DFT results

Zn-Zr codoped zincblende AlN with 8.33% and 8.33% of the cations replaced, respectively, stress-free, one quasi-random Al40Zn4Zr4N48 cell; r2SCAN+rVV10; effective coordination number of N 3.9; mean bond length of N 1.913 Å